{"formula": "AgCrIr2", "sg": "P4/mmm", "xc": "r²SCAN", "calculated density [g/cm^3]": 15.34, "formation energy ΔE_cp relative to the most competing phases [meV/atom]": 434, "cohesive energy [eV atom⁻¹]": 4.90, "DOS at E_F [per eV per atom]": 1.06}